Calculated properties

vdW-DF2 predicts that cesium diuranate (space group C2/m) (+2.25% (001) biaxial strain) has an energy relative to the unstrained cell of 10.22 meV/atom and a mean in-plane stress, positive in tension of 3.405 GPa. GGA-PBEsol gives Hg2ZnMgTe4 (space group I-42m) (+2% (001) biaxial strain) an energy relative to the unstrained cell of 3.331 meV/atom and a mean in-plane stress, positive in tension of 0.817 GPa. PET-OMat-S (machine-learned potential) predicts that delafossite LaCuO2 (space group R-3m) (+1.6% biaxial strain in the (10-10) plane, other dimensions held) has an energy relative to the unstrained cell of 6.859 meV/atom and a mean in-plane stress, positive in tension of 3.621 GPa. r²SCAN predicts that Hg3PbSSe3 (space group P3m1) (-4.5% (0001) biaxial strain) has an energy relative to the unstrained cell of 29.30 meV/atom and a mean in-plane stress, positive in tension of -3.448 GPa. modified Tersoff (force field) predicts that BC8 silicon (+3.6% [001] uniaxial strain) has an energy relative to the unstrained cell of -4.924 meV/atom and a uniaxial stress, positive in tension of -2.351 GPa. r²SCAN gives Zn5Hg3S5Se3 (space group P3m1) (+1% (0001) biaxial strain) an energy relative to the unstrained cell of 1.457 meV/atom and a mean in-plane stress, positive in tension of 1.065 GPa. r²SCAN gives In2Al2PAs3 (space group Cmm2) (-3% biaxial strain in the (001) plane) an energy relative to the unstrained cell of 15.25 meV/atom and a mean in-plane stress, positive in tension of -3.382 GPa. BEEF-vdW predicts that Bi4Se3Te3 (space group R3m) (+0.8% uniaxial strain along [11-20]) has an energy relative to the unstrained cell of 0.351 meV/atom and a uniaxial stress, positive in tension of 0.381 GPa.